Within PET-OMat-S (machine-learned potential), Hf2ZrIrN [Cmcm] is found to have a lowest ω_opt(Γ) (< 0 if imaginary) of 67.46 cm^-1.